1. VWGe2Si2 (space group No. 123), biaxially strained by -2% in the (001) plane: r2SCAN mean atomic volume 13 Å³/atom
2. Ni2AsBr (space group P-4m2): WC mean atomic volume 18 Å³/atom
3. Cd4S3Se (space group No. 8), at 2 gigapascals: PBE+D3(BJ) mean atomic volume 25 Å³/atom
4. Fe3CoB4 (space group No. 6), +2% [001] uniaxial strain: PET-OMat-S (machine-learned potential) mean atomic volume 8 Å³/atom
5. VSSe (space group No. 156), biaxially strained by +1% in the (0001) plane: PBE+D3(BJ) mean atomic volume 18 Å³/atom
6. PdCu5Sn2 (space group Pm), -0.5% uniaxial strain along [100]: SevenNet-0 (machine-learned potential) mean atomic volume 15 Å³/atom
7. SnCSi (space group No. 8): LDA mean atomic volume 16 Å³/atom
8. MgZnO2 (space group Cm): PBEsol mean atomic volume 12 Å³/atom